According to LAK ΔSCF on r2SCAN geometries, an In atom (with a share of the trapped electrons; neighbours O at 2.08, 2.18 and 2.18 Å; nearest metal In at 2.87 Å; 2.18 Å from the defect) at an O vacancy (charge 0; the missing O was bonded to 3 In and 1 Ga; nearest metals In at 2.2 Å, Ga at 2.2 Å, In at 2.4 Å, In at 2.8 Å and In at 3.0 Å) in amorphous InGaZnO4 with a low mass density of 5.53 g cm⁻³ (remark: not checked against measurements; a learned potential made the glass) has an In 3d core-level shift (CLS) from the mean In binding energy in the pristine film of 0.59 eV.